First-principles data

With hybrid DFT (HSE06), we obtain for a sulfur–aluminum defect pair (SC–AlC) in cubic diamond (C) (charge 0, spin 1/2, about Cs symmetry, nucleus: C with 4 C at 1.51 to 1.55 Å, 3.92 Å from the atom with the most spin, mean of 2 alike) a principal ¹³C hyperfine coupling constant of smallest magnitude of 28.3 MHz, a principal ¹³C hyperfine coupling constant of intermediate magnitude of 28.6 MHz, a ¹³C hyperfine principal value A_zz (largest in magnitude) of 34.1 MHz and a core contribution to A_iso(¹³C) of -1.00 MHz.
Calculations on a hydrogen–beryllium defect pair (H_i–Be_Si) in 4H-SiC (4H polytype, charge 0, spin 1/2, on the quasi-cubic site of Si, about C1 symmetry, nucleus: C with 4 Si at 1.89 to 1.92 Å, 3.03 Å from the atom with the most spin) with hybrid DFT (HSE06) yield a principal ¹³C hyperfine coupling constant of smallest magnitude of -1.16 MHz, a principal ¹³C hyperfine coupling constant of intermediate magnitude of -1.20 MHz, a ¹³C hyperfine principal value A_zz (largest in magnitude) of 24.2 MHz and a core contribution to A_iso(¹³C) of -9.66 MHz.